Simulation summary

## 2H-CuAlO2 in No. 194, temperature: 300, carriers: electrons, doping: 19
r2SCAN's bands with HSE06's correction to the gap (without spin-orbit coupling) results
theoretical band gap of the band structure used: 3.49 eV